We ran GGA-PBEsol on a neutral nickel vacancy (VNi) in trigonal MnFeNi (space group P3m1) (27 atoms per supercell) (remark: doubtful) and found that its mean outward displacement of first-shell atoms from the defect site is -0.014 angstrom and its maximum host-atom displacement is 0.034 angstrom.

We ran r2SCAN meta-GGA on a neutral lead vacancy (VPb) (site 3 of 4) in orthorhombic Pb₄SSeTe₂ (space group Pmm2) (32 atoms per supercell) and found that its mean outward displacement of first-shell atoms from the defect site is -0.008 angstrom and its maximum host-atom displacement is 0.136 angstrom.

When a neutral indium vacancy (VIn) (3-fold site) in rhombohedral In₂NAs (space group R3m) (52 atoms per supercell) is calculated with GGA-PBEsol, the mean outward displacement of first-shell atoms from the defect site is 0.548 angstrom and the maximum host-atom displacement is 0.554 angstrom.

We ran r2SCAN meta-GGA on a neutral phosphorus vacancy (VP) (next to 3 Ga and 1 In) in CuPt-ordered In₀.₅Ga₀.₅P (28 atoms per supercell) and found that its mean outward displacement of first-shell atoms from the defect site is -0.101 angstrom and its maximum host-atom displacement is 0.798 angstrom.

When a neutral indium vacancy (VIn) (site 1 of 6) in trigonal In₆PAs₅ (space group P3m1) (36 atoms per supercell) is calculated with r2SCAN meta-GGA, the mean outward displacement of first-shell atoms from the defect site is -0.301 angstrom and the maximum host-atom displacement is 0.368 angstrom.

When a neutral Pt vacancy in NiAs-type PtSn (space group P63/mmc) (32-atom cell) is calculated with GGA-PBE, the mean outward displacement of first-shell atoms from the defect site is -0.056 angstrom and the maximum host-atom displacement is 0.081 angstrom.

When a neutral iron antisite on the gallium site (FeGa) in cubic MnFeCoGa (space group F4̄3m) (32 atoms per supercell) is calculated with GGA-PBEsol (remark: doubtful), the mean outward displacement of first-shell atoms from the defect site is -0.061 angstrom and the maximum host-atom displacement is 0.109 angstrom.

We ran GGA-PBE on a neutral nickel antisite on the sodium site (NiNa) (site 2 of 2) in monoclinic Na₂NiTiO₄ (space group P2/m) (32 atoms per supercell) (remark: doubtful: the cell's symmetry or starting geometry may have kept it from a lower structure) and found that its mean outward displacement of first-shell atoms from the defect site is -0.040 angstrom and its maximum host-atom displacement is 0.045 angstrom.

We ran GGA-PBEsol on a neutral aluminum antisite on the zinc site (AlZn) in rhombohedral Zn₂Ga₃AlO₈ (space group R3̄m) (28 atoms per supercell) and found that its mean outward displacement of first-shell atoms from the defect site is -0.120 angstrom and its maximum host-atom displacement is 0.132 angstrom.

We ran GGA-PBEsol on a neutral yttrium antisite on the indium site (YIn) in tetragonal Y₂InN₃ (space group I4/mmm) (30 atoms per supercell) and found that its mean outward displacement of first-shell atoms from the defect site is -0.005 angstrom and its maximum host-atom displacement is 0.037 angstrom.

We ran rev-vdW-DF2 on a neutral tungsten vacancy (VW) in 2H-WS₂ (24 atoms per supercell) and found that its mean outward displacement of first-shell atoms from the defect site is 0.007 angstrom and its maximum host-atom displacement is 0.079 angstrom.

When a neutral germanium antisite on the tin site (GeSn) in rhombohedral ordered Sn₁.₅Ge₁.₅N₄ (space group R3̄m) (28 atoms per supercell) is calculated with GGA-PBEsol, the mean outward displacement of first-shell atoms from the defect site is -0.095 angstrom and the maximum host-atom displacement is 0.098 angstrom.

When a neutral bismuth antisite on the antimony site (BiSb) (site 3 of 3) in triclinic BiSbTe₃ (space group P1) (30 atoms per supercell) is calculated with PBE+D3(BJ), the mean outward displacement of first-shell atoms from the defect site is 0.053 angstrom and the maximum host-atom displacement is 0.076 angstrom.

When a neutral strontium vacancy (VSr) (site 2 of 2) in trigonal Sr₃ZrTi₂O₉ (space group P3̄m1) (30 atoms per supercell) is calculated with DFT-LDA, the mean outward displacement of first-shell atoms from the defect site is 0.054 angstrom and the maximum host-atom displacement is 0.115 angstrom.

When a neutral Al vacancy in CoAl (space group R-3m) (32-atom cell) is calculated with GGA-PBEsol, the mean outward displacement of first-shell atoms from the defect site is -0.076 angstrom and the maximum host-atom displacement is 0.135 angstrom.

We ran r2SCAN meta-GGA on a neutral tellurium vacancy (VTe) (next to 3 Cd and 1 Zn) in trigonal ordered Cd₀.₅Zn₀.₅Te (space group P3m1) (36 atoms per supercell) and found that its mean outward displacement of first-shell atoms from the defect site is -0.369 angstrom and its maximum host-atom displacement is 0.761 angstrom.